DFT results

We ran r2SCAN on Cu3Ir in C2/m (+1% (001) biaxial strain) and found that its a is 8.743 Å, its lattice constant b is 2.645 Å, its cell length c is 4.421 Å, its volumetric mass density is 12.77 g/cm^3, its average nearest-neighbour interatomic distance is 2.563 Å and its shortest center-to-vertex distance in the Cu coordination polyhedron is 2.558 Å. We ran r2SCAN on Al5Pt2Ti in I4/mmm (uniaxial strain ε = -2.4% along [100]) and found that its theoretical band gap Eg is 0.00 eV.